ordered AlAs0.25Sb0.75 (Amm2); DFT (LDA); hole mass (harmonic mean over directions): 0.178 m_e
Rb2AsPSe6 (Imm2); DFT-r2SCAN (remark: doubtful); hole mass (harmonic mean over directions): 0.830 m_e
LiNbTe2 (P63/mmc); DFT-PBEsol; hole mass (harmonic mean over directions): 0.872 m_e; shear modulus (Hill average): 36.18 GPa; Young's modulus (Hill average): 89.14 GPa; elastic constant C11: 114.9 GPa; elastic constant C12: 30.19 GPa
BeMg3Se4 (R3m); SOGGA; hole mass (harmonic mean over directions): 0.465 m_e
Mg4SbPN6 (Cm); optPBE-vdW; hole mass (harmonic mean over directions): 1.471 m_e
ordered GeS0.5Se1.5 (C2); DFT (LDA); hole mass (harmonic mean over directions): 0.372 m_e
KIrO2 (P63/mmc); DFT-r2SCAN; hole mass (harmonic mean over directions): 2.413 m_e
BaCaBiSbO6 (R3); PBEsol+D3(BJ) (remark: doubtful); hole mass (harmonic mean over directions): 1.407 m_e
Mg2ZnSSeTe (C2); DFT-PBEsol (remark: doubtful); hole mass (harmonic mean over directions): 0.421 m_e
Hg2ZnSe2Te (I-4m2); LMBJ; hole mass (harmonic mean over directions): 0.160 m_e
Na2HgSiS3Te (Cm); r2SCAN+D3(BJ)-ATM; hole mass (harmonic mean over directions): 0.995 m_e
KAgTe (P63/mmc); DFT-r2SCAN; hole mass (harmonic mean over directions): 0.182 m_e
Na2TlBiI3Br3 (P1); DFT-r2SCAN; hole mass (harmonic mean over directions): 0.911 m_e; highest zone-centre vibration of the computed cell: 154.7 cm⁻¹; energy of mixing from Na2TlBiI6 and Na2TlBiBr6 in the R3 structure: 12.81 meV/atom
La2YTl3Se6 (C2/m); MS-B86bl; hole mass (harmonic mean over directions): 0.324 m_e
ordered KTa0.75Nb0.25O3 (Im-3m); DFT-PBEsol (remark: doubtful); hole mass (harmonic mean over directions): 1.454 m_e
Cs4ZnAs2 (R-3m); DFT-PBEsol; hole mass (harmonic mean over directions): 1.056 m_e; shear modulus (Hill average): 6.04 GPa; Young's modulus (Hill average): 15.74 GPa; elastic constant C11: 22.68 GPa; elastic constant C12: 9.50 GPa; elastic constant C13: 6.05 GPa
SnSiO4 (P2221); DFT-PBEsol; hole mass (harmonic mean over directions): 2.946 m_e
ordered LiNbSe1.5Te0.5 (P3m1); MS2; hole mass (harmonic mean over directions): 0.727 m_e
ordered Pb2SnSe0.5S0.5Te2 (Cm); DFT-PBEsol (remark: doubtful: the gap is so narrow that the bands may be inverted); hole mass (harmonic mean over directions): 0.073 m_e
ordered Mg0.25Hg0.125Zn0.625Se (P3m1); DFT-PBEsol; hole mass (harmonic mean over directions): 0.291 m_e; shear modulus (Hill average): 20.84 GPa; Young's modulus (Hill average): 55.75 GPa; elastic constant C11: 86.93 GPa; elastic constant C12: 44.09 GPa
Au2GaBS4 (I-4); mTASK; hole mass (harmonic mean over directions): 0.807 m_e
Cs3BrCl2 (Cmcm); DFT-r2SCAN; hole mass (harmonic mean over directions): 2.371 m_e; highest zone-centre vibration of the computed cell: 126.2 cm⁻¹; energy of mixing from CsCl and CsBr in the P63/mmc structure: 3.282 meV/atom
ordered In0.5Al0.5P0.75Sb0.25 (Amm2); DFT-r2SCAN; hole mass (harmonic mean over directions): 0.225 m_e
MgCdZnTe3 (Imm2); DFT-r2SCAN; hole mass (harmonic mean over directions): 0.314 m_e
BaSrMgMoO6 (F-43m); MS0 (remark: doubtful); hole mass (harmonic mean over directions): 1.472 m_e
ordered InP0.75Sb0.25 (Pmm2); r2SCAN+SOC (remark: doubtful: the gap is so narrow that the bands may be inverted); hole mass (harmonic mean over directions): 0.079 m_e
MgZn5S5Se (Cm); DFT (LDA); hole mass (harmonic mean over directions): 0.364 m_e
SrCl4 (P-1); DFT-PBEsol (remark: doubtful); hole mass (harmonic mean over directions): 2.501 m_e
Rb2CdCl2Br2 (I4/mmm); WC (remark: doubtful); hole mass (harmonic mean over directions): 2.063 m_e
Cu2Al2Te3Se (C2); r2SCAN+D3(BJ)-ATM; hole mass (harmonic mean over directions): 0.326 m_e
KAlSiO4 (I-4); HLE17; hole mass (harmonic mean over directions): 2.858 m_e
Sn2TiS3Se3 (P3m1); rVV10 (remark: doubtful: the gap is so narrow that the bands may be inverted); hole mass (harmonic mean over directions): 0.196 m_e